Simulation summary

* orthorhombic LaYTe₃ (Cmcm), lanthanum self-interstitial (Laᵢ), in the growth environment that most promotes this defect: r²SCAN+rVV10 with HSE06 band edges (remark: further charges may be stable) formation energy (E_F = E_g/2) 1.57 eV
* tetragonal EuCo₂As₂ (I4/mmm): r²SCAN+U θ_CW 30 K
* Ga4As3P (P-43m), interstitial P, in the growth that favours it most: r²SCAN with HSE06 band edges defect formation energy at the valence band maximum (q = +3) 3.40 eV
* Chevrel-phase HgMo₆S₈: r²SCAN V_zz at the Hg nucleus -51.2 ×10²¹ V/m², (V_xx − V_yy)/V_zz at the Hg site 0.00, unsigned quadrupole coupling constant (QCC) of Hg 479 MHz, highest-frequency Hg NQR line 239 MHz